DFT results

r2SCAN+rVV10 predicts that the Ruddlesden-Popper phase Sr5Sn4O13 (stress-free, space group Cmc21) (remark: not checked against measurements) has a CN_eff(Sn) of 6, a maximum deviation of tin from its ideal crystallographic position of 0.08 Å and a maximum deviation of oxygen from its ideal crystallographic position of 0.40 Å.
r2SCAN+rVV10 gives polar o-Hf0.5Zr0.5O2 with 6.25% of the cations replaced by Sn (lattice-matched to the polar phase's (001) plane under -2% biaxial strain, own minimum-energy orientation, cation disorder from a single Hf15Zr15Sn2O64 SQS) a CN_eff(Sn) of 6.4, a mean bond length of tin atoms of 2.110 Å, a CN_eff(Hf) of 6.7, a mean bond length of hafnium atoms of 2.131 Å, a CN_eff(Zr) of 6.7 and a mean bond length of zirconium atoms of 2.144 Å.
r2SCAN+rVV10 gives the Ruddlesden-Popper phase Ca5Sn4O13 (stress-free, space group Cmc21) (remark: not checked against measurements) a CN_eff(Sn) of 6, a maximum deviation of tin from its ideal crystallographic position of 0.15 Å and a maximum deviation of oxygen from its ideal crystallographic position of 0.70 Å.
r2SCAN+rVV10 gives antipolar orthorhombic (Pbca) ZrO2 doped with 6.25 cat.% Sn (lattice-matched to the polar phase's (111) plane under 0% biaxial strain, own minimum-energy orientation, cation disorder from a single Zr30Sn2O64 SQS) a CN_eff(Sn) of 6.9, a mean bond length of tin atoms of 2.134 Å, a CN_eff(Zr) of 6.8, a mean bond length of zirconium atoms of 2.152 Å, a CN_eff(O) of 3.5 and a mean bond length of oxygen atoms of 2.149 Å.